Calculations on Tl9GdTe6 [I4/m] with r2SCAN+rVV10 yield a percentage change in lattice constant a for a volume change of 1% of 0.29 and a % change in c per 1% change in cell volume of 0.41.

Calculations on ScMn6Ge6 [P6/mmm] with DFT-r2SCAN yield a percentage change in lattice constant a for a volume change of 1% of 0.35 and a % change in c per 1% change in cell volume of 0.30.